Crystal, Space group, System, Method, Remark, Result
BaSrPt, "F-43m, #216", "(110)-oriented surface, 5.3 Å thick", PBEsol, -, surface energy γ 0.49 J/m2
MgYCoCu3, "R3m, #160", -, r2SCAN, -, V/N 14.9 Å³/atom
rock-salt TaC, Fm-3m, "Pd substituting for Ta, 1 in 16", r2SCAN-L, -, D(E) averaged from about 0.4 eV below to about 0.4 eV above EF 0.378 states/eV per atom
YTiVIr2, "F222, #22", -, MACE-MPA-0 (machine-learned potential), doubtful: it relaxed to a cell whose proportions differ from the given one's by over 8%, elastic modulus C44 39.93 GPa; Poisson's ratio νH in the Hill approximation 0.367; longitudinal sound velocity vl (polycrystalline) 4.190 km/s; polycrystalline transverse sound velocity 1.919 km/s; θD from elastic constants 242.5 K
Mg2B, "C2/m, #12", "(100)-oriented surface, 10.8 Å thick", HSE06, -, D(E) averaged from about 0.2 eV below to about 0.2 eV above EF 0.234 states/eV per atom
Y2CoAl, "P4/mmm, #123", "(110)-oriented surface, 7.2 Å thick", r2SCAN, -, workfunction 3.72 eV
ZrPd9Sb2, P4/mmm, "neutral O interstitial, 24-atom cell, from the pure elements", r2SCAN, -, E_form -1.03 eV
Sc4GeN3, P63/mmc, -, vdW-DF-cx, -, D(E) averaged from about 0.4 eV below to about 0.4 eV above EF 0.181 states/eV per atom
PtTa2Se6, "C2/m, #12", -, r2SCAN+rVV10, -, calculated bandgap energy 0.00 eV
Cr3GaC, "Cmcm, #63", "neutral interstitial N (N_i), cell size N_atoms = 30", PBEsol, "doubtful: the cells may be in different spin or electronic states, so their differences needn't come from the stated change", D(E) averaged from about 0.4 eV below to about 0.4 eV above EF 0.977 states/eV per atom
Pd2Au8Al, P-1, "neutral Au vacancy (site 1 of 4), 33-atom cell", HSE06, -, D(E) averaged from about 0.4 eV below to about 0.4 eV above EF 0.286 states/eV per atom
ordered YAs0.25Sb0.75, "Cmmm, #65", "Sn-on-As substitution (SnAs), substitution level 1/4", LDA, -, D(E) averaged from about 0.4 eV below to about 0.4 eV above EF 0.226 states/eV per atom
In3GaP2As2, R3m, "Sb substituting for As (site 3 of 4), 1 in 12", PBEsol, doubtful: it relaxed to a cell whose proportions differ from the given one's by over 8%, calculated highest occupied to lowest unoccupied eigenvalue gap 0.000 eV
RuCo2PtAl4, "R-3m, #166", "(11-20)-oriented surface, 8.3 Å thick", PBEsol, -, surface energy γ 2.14 J/m2
NiAgCu2, R-3m, "(11-20) surface, 7.9 Å film", LDA, -, magnetization M 0.07 μB per atom
ordered ZnSe0.2Te0.8, "I-4, #82", -, TPSS, doubtful: it includes the strain energy of another functional's geometry, ΔEf -0.45 eV atom⁻¹
kesterite-type Cu2ZnGeTe4, -, "Pt-on-Zn substitution (PtZn), substitution level 1/4", MACE-MPA-0 (machine-learned potential), -, energy of substitution 0.69 eV
Sr4Ru2CoNiSi4, "I-42m, #121", -, PET-OMat-S (machine-learned potential), -, "maximum phonon frequency at Γ (simulation cell) 414.4 cm⁻¹; E_mix (ref. Sr2RuCoSi2 and Sr2RuNiSi2, both P-4m2) -2.935 meV/atom"
ordered Ta0.1Nb0.9, "P4/mmm, #123", "(110)-oriented surface, 6.9 Å thick", HSE12s, -, calculated bandgap energy 0.00 eV
CsBeCl3, "C2/m, #12", -, TASK, doubtful, direction-averaged hole mass mh (harmonic mean) 5.063 m0
LiAgAl2S4, "I-4, #82", "neutral Al self-interstitial (Al_i), 32-atom host supercell, chemical potentials taken from the elemental phases", SOGGA, doubtful: it includes the strain energy of another functional's geometry, E_form 3.25 eV
GaAl2AsSb2, Cm, "neutral Ga-on-As antisite, 36-atom cell, from the pure elements", PBEsol, -, E_form 2.18 eV
YClBr2, "C2/m, #12", "nanosheet, 1L", HSE06+D3(BJ), -, conduction band minimum below the vacuum level 3.01 eV
Heusler FeCo2Ge, Fm-3m, "Pb substituting for Fe, 1 in 8", PET-OMat-S (machine-learned potential), -, energy of substitution 2.98 eV